* Sc3MgC (No. 221): r2SCAN CIE L* 77, redness (a*) -2, b* coordinate in CIELAB colour space 1, CIELAB chroma C* 2
* Ac2ONBr (No. 119): HSE06 computed energy band gap 1.8 eV
* CaAu2In (No. 194): r2SCAN CIE L* 86, redness (a*) -4, b* coordinate in CIELAB colour space 21, CIELAB chroma C* 21
* NbMnAl2 (No. 123): r2SCAN with spin–orbit coupling magnetic anisotropy energy density 0.36 MJ/m³, magnetocrystalline anisotropy energy 0.14 meV per magnetic atom
* YPd2Zn10 (No. 69): r2SCAN real part of the relative permittivity at 633 nm -12, imaginary part of the relative permittivity at 633 nm 12
* TaCoNi4 (No. 216): r2SCAN volume-normalized absorption cross section of a small nanosphere in water (400–700 nm) 13 μm²/μm³, volume-normalized absorption cross section of a small nanosphere in water (700–1350 nm) 3.5 μm²/μm³
* Pt2Ag4Au5 (No. 12): r2SCAN average Bader volume per Pt atom 17.4 Å^3, average Bader volume per Ag atom 15.4 Å^3, average Bader volume per Au atom 17.9 Å^3
* Na2AgSbCl6 (No. 146): r2SCAN+rVV10 Vzz at the Ag nucleus 0.45 ×10²¹ V/m², asymmetry parameter η of the Ag EFG tensor 0.00, Vzz at the Sb nucleus 0.24 ×10²¹ V/m², asymmetry parameter η of the Sb EFG tensor 0.00, Sb NQCC (absolute value) 3.19 MHz, highest ν_NQR(Sb) 0.958 MHz
* iron(II) molybdate (No. 14): HSE06 magnitude of the largest Fe magnetic moment within atomic spheres 3.42 Bohr magnetons
* KBiGeTe3 (No. 156): r2SCAN+rVV10 energy above hull (E_hull) 35 meV atom⁻¹, cohesive energy Ec 2.98 eV/atom, mass per unit volume 5.90 g cm⁻³, formation enthalpy with spin-orbit coupling -0.433 eV/atom
* C6H6N2O2 (No. 14): r2SCAN r²SCAN energy gap without spin-orbit interaction 1.87 eV
* C13H19AlCl2N2 (No. 15): r2SCAN+rVV10 average Bader volume per N atom 14.5 Å^3, average Bader volume per H atom 7.2 Å^3, average Bader volume per Al atom 4.6 Å^3, average Bader volume per C atom 9.8 Å^3, average Bader volume per Cl atom 37.8 Å^3